Simulation summary

compound	case	method	remark	result
a-SiC:H with 42 at.% H (modeled as Si₄₀C₄₄H₆₀)	one NH3 molecule	rev-vdW-DF2 on r²SCAN+rVV10 geometries	not checked against measurements; the glass is a bond-switching model; in some cells a lower path may be missing	gas permeation barrier, taken as the maximum insertion energy along the easiest path through the glass with respect to the free gas (median of 5 supercells) 1.32 eV; overall diffusion barrier along the optimal minimum-energy path (MEP) through the glass, referenced to the lowest-energy site (5-cell median) 1.82 eV
amorphous SiO₂ (densified)	one H2 molecule, bottleneck geometry for a single cell: centre to nearest atom of the empty glass 1.85 Å, ring composition 6 Si and 6 O, shortest guest–glass separation H···O 2.06 Å	rev-vdW-DF2 on r²SCAN+rVV10 geometries	not checked against measurements; the glass is a bond-switching model	permeation activation energy E_P (maximum along the most favorable pathway through the glass, measured from the free gas) 1.13 eV; diffusion barrier (highest point on the lowest-barrier path through the glass, relative to the lowest-energy site) 1.14 eV
OSG network (SiCOH) of composition Si₃₂C₁₆O₄₈H₃₂ whose bridging units are 25% CH₂	one Ar atom, at the migration bottleneck of one glass model, centred 1.65 Å from the nearest atom before gas insertion, tightest contact 2.33 Å from guest Ar to host H	PBE0-D3(BJ) on r²SCAN+rVV10 geometries	not checked against measurements; the glass is a bond-switching model	permeation activation energy E_P (maximum along the most favorable pathway through the glass, measured from the free gas) 0.36 eV; diffusion barrier (highest point on the lowest-barrier path through the glass, relative to the lowest-energy site) 0.59 eV
FSG (SiOF) with 7 at.% F (modeled as Si₃₆F₈O₆₈)	one HCl molecule, bottleneck geometry for a single cell: centre to nearest atom of the empty glass 2.02 Å, ring composition 7 Si and 7 O, shortest guest–glass separation H···O 1.80 Å	PBE0-D3(BJ) on r²SCAN+rVV10 geometries	not checked against measurements; the glass is a bond-switching model	permeation activation energy E_P (maximum along the most favorable pathway through the glass, measured from the free gas) 0.90 eV; diffusion barrier (highest point on the lowest-barrier path through the glass, relative to the lowest-energy site) 1.34 eV
amorphous Ga2O3	one H2O molecule	PBE0-D3(BJ) on r²SCAN+rVV10 geometries	not checked against measurements; a learned potential made the glass; for the intact gas, which may also react with the glass; may be too low, as a cell with no path isn't counted; in some cells the gas reacts beyond the saddle, or one of the path's saddles is unconfirmed, so the barrier may be too low	barrier to permeation (highest point of the easiest path through the glass, relative to the free gas, median from one cell) 2.23 eV
porous low-k organosilicate glass (SiCOH) with two methyl groups per three Si atoms (simulated as Si₂₇C₁₈O₄₅H₅₄)	one triplet O2 molecule, at the migration bottleneck of one glass model, centred 2.96 Å from the nearest atom before gas insertion, tightest contact 2.92 Å from guest O to host H	r²SCAN on r²SCAN+rVV10 geometries	not checked against measurements; the glass is a bond-switching model; the search can miss sites where the gas takes an electron or reacts; a lower path may be missing; the top is approximate, as no saddle converged	permeation activation energy E_P (maximum along the most favorable pathway through the glass, measured from the free gas) -0.04 eV; diffusion barrier (highest point on the lowest-barrier path through the glass, relative to the lowest-energy site) 0.03 eV
amorphous phase of Si₄O₅N₂	one NO molecule, migration bottleneck of one amorphous cell, 6 Si, 1 N and 5 O in the ring, nearest atom of the unperturbed glass 1.97 Å from the centre, shortest contact N···O = 2.33 Å	rev-vdW-DF2 on r²SCAN+rVV10 geometries	not checked against measurements; a learned potential made the glass; the search can miss sites where the gas takes an electron or reacts	permeation activation energy E_P (maximum along the most favorable pathway through the glass, measured from the free gas) 1.31 eV; diffusion barrier (highest point on the lowest-barrier path through the glass, relative to the lowest-energy site) 1.62 eV
amorphous SiCN:H with a hydrogen content of 21 at.% (simulation cell Si₄₆N₃₂C₂₆H₂₈)	one Kr atom, bottleneck in one cell, ring of 6 Si + 3 C + 3 N, center 1.18 Å from the closest atom of the pristine glass, closest contact d(Kr–H) = 2.02 Å	r²SCAN on r²SCAN+rVV10 geometries	not checked against measurements; the glass is a bond-switching model	permeation activation energy E_P (maximum along the most favorable pathway through the glass, measured from the free gas) 6.21 eV; diffusion barrier (highest point on the lowest-barrier path through the glass, relative to the lowest-energy site) 6.02 eV